According to r²SCAN, O on As's site next to O on As's site in zinc-blende AlAs (space group F-43m) (charge +2, C2v symmetry, local vibrational mode: the 6th highest of 10 found about its light atoms, in a phonon gap) (remark: further local modes may be missing) has a kinetic energy distribution (KED) fraction for one of the two O atoms in the defect of 0.16, a fractional contribution to the mode's kinetic energy from the defect's other oxygen atom of 0.16, a fraction of the mode's kinetic energy on a nearby Al atom (larger contribution of 2 such atoms) of 0.07, a fraction of the mode's kinetic energy on a nearby Al atom (smaller contribution of 2 such atoms) of 0.07, a KE(Al)/KE(mode) for Al at 1.94 Å from defect O (maximum over 4 such atoms) of 0.06 and a proportion of the vibrational mode's kinetic energy carried by an Al neighbour 1.94 Å away from the O of the defect (2nd greatest share of 4 such neighbours) of 0.06.
According to r²SCAN+rVV10, a surface Rh atom (bonded to 9 Rh, and to C of the adsorbate; level with the adsorbate-free surface's top heavy atom; one of 3 alike) beside the adsorbed product of the step Pt(MeCp)Me3 → Pt(MeCp)Me2* + Me* on bare Rh(111) surface (coverage 1.01 per nm²) (remark: the product may have lower forms) has a smallest bonded Rh–Rh distance of 2.65 Å, a Rh-Rh bond length (max) of 2.72 Å and a Rh–C bond length to the adsorbate of 2.26 Å.
According to HSE, the Ta–N complex (Ta(Hf)–N(O)) in baddeleyite-type HfO2 (charge -1, spin 1/2, on the O site with 4 Hf at a mean 2.20 Å, about C1 symmetry, nucleus: N with 3 Hf at 2.11 to 2.16 Å and 1 Ta at 2.12 Å, part of the defect, 2.12 Å from the atom with the most spin) has a p contribution to the site's PAW-sphere spin magnetisation of 0.002 electrons.
According to PBEsol on HSE06 geometries, interstitial H (charge +1; 3.9 Å into the orthorhombic Hf0.5Zr0.5O2 from the interface; nearest its centre are H at 0.0 Å, O at 1.0 Å and O at 2.1 Å) in a stack of orthorhombic Hf0.5Zr0.5O2(100) film on an amorphous SiO2 substrate (remark: atoms' shifts narrowly missed their lab check; one small model of the interface; the alloy is an ordered stand-in) has a defect-induced initial-state O 1s core-level shift for one atom 1.0 Å from the defect center of 1.64 eV, a defect-induced initial-state O 1s core-level shift for one atom 2.1 Å from the defect center of 0.26 eV, a defect-induced initial-state O 1s core-level shift for one atom 2.3 Å from the defect center of 0.17 eV, a defect-induced initial-state O 1s core-level shift for one atom 2.4 Å from the defect center of 0.22 eV, a defect-induced initial-state Zr 3d core-level shift for one atom 2.5 Å from the defect center of 0.17 eV and a defect-induced initial-state O 1s core-level shift for one atom 2.5 Å from the defect center of 0.13 eV.
According to PBEsol on HSE06 geometries, the Zr–Sc complex (Zr(Al)–Sc(Al)) in AlN (charge 0, spin 1/2, about C1 symmetry, nucleus: Al with 4 N at 1.84 to 1.91 Å, 5.35 Å from the atom with the most spin) (remark: the isotropic part lacks core polarization) has a ²⁷Al Fermi contact coupling A_iso of 18.2 MHz and a ²⁷Al anisotropic hyperfine constant b (A∥ = a + 2b) of 0.66 MHz.
According to LAK on r²SCAN geometries, 4H-SiC (P63mc) with Mn on 2.78% of the Si sites (1.3×10²¹ cm⁻³) (periodic array of neutral dopants, site beside 4 C (quasi-cubic), at the undoped r2SCAN lattice, site symmetry 3m, no spin-orbit coupling) (remark: not checked against measurements; another form is close in energy, and other methods may prefer it) has a Mn d-band center (minority spin, in the conduction band) relative to the valence band maximum of 3.14 eV, an onset of the minority-spin Mn d-derived conduction-band states above the VBM of 2.78 eV, an E_top(Mn d, minority spin, in CB) − E_VBM of 3.52 eV, a fractional occupation of the conduction-band Mn d level in the minority spin channel of 0.0 % and a percentage of the minority-spin Mn d level in the conduction band residing on the Mn atom of 75 %.
At the LDA level, a bilayer of GaSe-type Ga2SSe (S-Ga-Ga-Se from the bottom) on SnS2 in AbC BccB stacking (sites lettered from the bottom, anions in capitals, strained to a common lattice) (remark: not checked against measurements) shows an energy relative to AbC AbbA stacking of 2.74 meV per unit cell, an interlayer spacing d (between the facing atomic planes) of 2.925 Å, a ΔV (top vacuum − bottom vacuum) of 287.0 mV, an interlayer shear mode of rigid layers of 17.8 cm^-1 and an out-of-plane rigid-layer mode frequency of 31.8 cm^-1.
At the rev-vdW-DF2 level, adsorbed CH3CH2O on Ru(0001) with preadsorbed C2H5 at 4.9 per nm² (1.02 nm² cell) (remark: the layer has a lower arrangement that the search missed; the search may have missed a lower arrangement of the layer) shows a Bader charge on the adsorbate (net) of -0.51 e, an adsorbate-induced work function change of -0.12 eV and a highest adsorbate normal-mode frequency (harmonic approximation) of 3028 cm^-1.